First-principles data

crystal & space group & system & method & net spin on all the B atoms [electrons] & net spin on all the C atoms [electrons] & net spin on all the N atoms [electrons] & net spin on all the S atoms [electrons] \\
\hline
cubic boron nitride & F-43m & complex formed by sulfur incorporated on the nitrogen sublattice and carbon incorporated on the boron sublattice, charge +1, spin 1/2, about C3v symmetry & DD-PBE0 on HSE06 geometries & 0.20 & 0.49 & 0.13 & 0.19 \\